Computed values

With r2SCAN meta-GGA, we obtain for monolayer TiOBr2 (NbOI2 type) (relaxed from a polar start) (remark: not checked against measurements) a valence band maximum relative to the vacuum above of -7.072 eV and a conduction band minimum relative to the vacuum above of -5.390 eV.
Calculations on a bilayer of GaSe-type Ga2SSe (S-Ga-Ga-Se from the bottom) on HfS2 in AbC BccB stacking (sites lettered from the bottom, anions in capitals, strained to a common lattice) with DFT-LDA (remark: not checked against measurements) yield a valence band maximum relative to the vacuum above of -6.002 eV and a conduction band minimum relative to the vacuum above of -5.176 eV.
With DFT-LDA, we obtain for 6L-MoS2, AbA CaC AbA CaC AbA BcB stacked (sites lettered from the bottom, anions in capitals) (remark: not checked against measurements) a valence band maximum relative to the vacuum above of -5.511 eV and a conduction band minimum relative to the vacuum above of -4.734 eV.
With rev-vdW-DF2 with spin-orbit coupling, we obtain for a parallel bilayer of GaSe-type InS on ZrSe2 in AbC AbbA stacking (sites lettered from the bottom, anions in capitals, strained to a common lattice) (remark: not checked against measurements) a valence band maximum relative to the vacuum above (at Γ) of -5.760 eV, a share of the valence band maximum on layer 1 from the bottom of 100 %, a share of the valence band maximum on layer 2 from the bottom of 0.00 %, a conduction band minimum relative to the vacuum above (at M) of -5.344 eV, a share of the conduction band minimum on layer 1 from the bottom of 98 % and a share of the conduction band minimum on layer 2 from the bottom of 2 %.
Calculations on single-layer NbOI2-type TaOFCl with F up and Cl down (relaxed from a polar start) with DFT-LDA (remark: not checked against measurements; it has no polar well) yield a valence band maximum relative to the vacuum above of -6.175 eV and a conduction band minimum relative to the vacuum above of -5.797 eV.
With HSE06 on r2SCAN+rVV10 geometries, we obtain for a bilayer of GaSe-type Ga2SSe (S-Ga-Ga-Se from the bottom) on GaSe-type Ga2SSe (Se-Ga-Ga-S from the bottom) in AbbA BccB stacking (sites lettered from the bottom, anions in capitals) (remark: not checked against measurements) a valence band maximum relative to the vacuum above (at 0.14 of the way from Γ to K) of -6.137 eV, a share of the valence band maximum on layer 1 from the bottom of 50 %, a share of the valence band maximum on layer 2 from the bottom of 50 %, a conduction band minimum relative to the vacuum above (at M) of -3.461 eV, a share of the conduction band minimum on layer 1 from the bottom of 48 % and a share of the conduction band minimum on layer 2 from the bottom of 52 %.
With HSE06 on r2SCAN+rVV10 geometries, we obtain for a HfSe2-supported ZrSSe layer (S-Zr-Se bottom to top) in AbC AbC registry (sites lettered from the bottom, anions in capitals, strained to a common lattice) (remark: not checked against measurements) a valence band maximum relative to the vacuum above (at Γ) of -6.141 eV, a share of the valence band maximum on layer 1 from the bottom of 99 %, a share of the valence band maximum on layer 2 from the bottom of 1 %, a conduction band minimum relative to the vacuum above (at M) of -5.027 eV, a share of the conduction band minimum on layer 1 from the bottom of 9 % and a share of the conduction band minimum on layer 2 from the bottom of 91 %.
With DFT-LDA, we obtain for single layer Si2SeTe of SnS type (upper: Si and Se, lower: Si and Te) (relaxed from a polar start) (remark: not checked against measurements; rough, as the gap is nearly or fully closed; another form is lower than the polar one) a valence band maximum relative to the vacuum above of -3.967 eV and a conduction band minimum relative to the vacuum above of -3.825 eV.
Calculations on an antiparallel bilayer of MoGe2N4 in AbBcBbA CbBaBbC stacking (sites lettered from the bottom, anions in capitals) with HSE06 on r2SCAN+rVV10 geometries (remark: not checked against measurements) yield a valence band maximum relative to the vacuum above (at Γ) of -5.840 eV, a share of the valence band maximum on layer 1 from the bottom of 50 %, a share of the valence band maximum on layer 2 from the bottom of 50 %, a conduction band minimum relative to the vacuum above (at K) of -4.472 eV, a share of the conduction band minimum on layer 1 from the bottom of 50 % and a share of the conduction band minimum on layer 2 from the bottom of 50 %.
With DFT (PBEsol), we obtain for single-layer SnS-type PbSnTe2 with upper Sn/Te and lower Pb/Te atoms (relaxed from a polar start) (remark: not checked against measurements; it has no polar well) a valence band maximum relative to the vacuum above of -4.331 eV and a conduction band minimum relative to the vacuum above of -3.528 eV.
With rev-vdW-DF2, we obtain for a bilayer of ZrSSe (S-Zr-Se from the bottom) in AbC BcA stacking (sites lettered from the bottom, anions in capitals) (remark: not checked against measurements) a valence band maximum relative to the vacuum above of -6.008 eV and a conduction band minimum relative to the vacuum above of -5.527 eV.
Calculations on a two-layer slab of CdI2-type CaCl2 stacked parallel as AbC AbC (sites lettered from the bottom, anions in capitals) with HSE06 on r2SCAN+rVV10 geometries (remark: not checked against measurements) yield a valence band maximum relative to the vacuum above (at 0.19 of the way from Γ to K) of -8.994 eV, a share of the valence band maximum on layer 1 from the bottom of 50 %, a share of the valence band maximum on layer 2 from the bottom of 50 %, a conduction band minimum relative to the vacuum above (at M) of -1.900 eV, a share of the conduction band minimum on layer 1 from the bottom of 50 % and a share of the conduction band minimum on layer 2 from the bottom of 50 %.